DFT results

## B at the coincidence interface of Ru(0001) with N-terminated TiN(111), one solute atom per 1.01 nm², matched at 16:13 surface cells, rotated by 13.9°, TiN strained by 0.3% and 0.3%
r2SCAN results
remark: not checked against measurements; an idealized interface, with no sites tried inside the TiN
ΔE$_{FS}$ of an interstitial solute, bulk Ru site to TiN fracture surface (negative if bound): -2.74 eV

## H solute at the (21$\bar{3}$1) twin boundary in hexagonal close-packed Ru, 0.93 nm² per solute atom
r2SCAN results
remark: not checked against measurements; the host has moments that may be an artifact
bulk-to-free-surface segregation energy of an interstitial solute in Ru, solute left as cleaved (negative ⇒ segregation favoured): -0.95 eV